compound & symmetry & method & sizes of spin moments (with spin-orbit coupling, Yb) [μB] & sizes of spin moments (with spin-orbit coupling, Cu) [μB] \\
\hline
Sr$_2$YbCu$_2$O$_4$Cl$_2$ & I4/mmm & r2SCAN+U & 0.59 & 0.32 \\